Task: estimate the HSE result for monoclinic Tl3Cu5O4 in C2.
Answer: calculated minimum vertical band gap 1.615 eV